BaAg2Tl (C2/m, No. 12) by DFT-PBEsol → magnetic moment 0.0 μB/atom
CrSb2S4I (C2/m, No. 12) by r2SCAN+rVV10 → magnetic moment 0.0 μB/atom
Y3Sc3RuTe2 (P-62m) by DFT-r2SCAN → magnetic moment 0.1 μB/atom
NaIO2F2 (Cmcm, No. 63) by r2SCAN+rVV10 → magnetic moment 0.0 μB/atom
ThCoBN (P4/nmm, No. 129) by DFT-r2SCAN → magnetic moment 0.0 μB/atom
Ca3Ru(CN)4 (R3m) by r2SCAN+rVV10 → magnetic moment 0.0 μB/atom
Si9Sb (I-4m2) by r2SCAN+rVV10 → magnetic moment 0.0 μB/atom
InNb2S4 (R-3m, No. 166) by r2SCAN+rVV10 → magnetic moment 0.0 μB/atom
CoMnF4 (R-3m) by r2SCAN+U → magnetic moment 0.3 μB/atom
Y2Ti2Si2H (I4/mmm, No. 139) by r2SCAN+rVV10 → magnetic moment 0.3 μB/atom
Zr2Pt (I4/mcm) by DFT-r2SCAN → magnetic moment 0.0 μB/atom
LaRuCH2 (P4/mmm) by r2SCAN+rVV10 → magnetic moment 0.0 μB/atom
CsH3P2O6 (P-1, No. 2) by DFT-r2SCAN → magnetic moment 0.0 μB/atom
Y3Co4Ga7 (Immm) by DFT-r2SCAN → magnetic moment 0.0 μB/atom
CsCu4P2 (R-3m, No. 166) by DFT-r2SCAN → magnetic moment 0.0 μB/atom
V2OBr4 (C2/m) by r2SCAN+U+rVV10 (remark: the magnetic order is undecided) → magnetic moment 0.6 μB/atom
HfTiBN (Cmcm, No. 63) by DFT-r2SCAN → magnetic moment 0.0 μB/atom
LiBa2CuAs2 (P-6m2, No. 187) by DFT-PBE → magnetic moment 0.0 μB/atom
K2TiOF4 (P4/mmm, No. 123) by DFT-r2SCAN → magnetic moment 0.0 μB/atom
LaCo2H6 (Cmmm, No. 65) by DFT-r2SCAN → magnetic moment 0.0 μB/atom
SrLaFe2N3 (C2, No. 5) by DFT-r2SCAN → magnetic moment 0.0 μB/atom
silver bismuthate (R-3c, No. 167) by DFT-r2SCAN → magnetic moment 0.0 μB/atom
Ca4Ga3Al3O12Te (P-43n, No. 218) by DFT-r2SCAN → magnetic moment 0.0 μB/atom
portlandite calcium dihydroxide by HSE06+D3 → magnetic moment 0.0 μB/atom